Compound  Space group  Theory  Shear modulus (Hill average) [GPa]  Young's modulus (Hill average) [GPa]  Poisson's ratio (Hill average)  Longitudinal speed of sound in a polycrystal [km/s]  Transverse speed of sound in a polycrystal [km/s]
AlN3Sc2  No. 71  GGA-PBEsol  159.3  385.7  0.210  10.10  6.115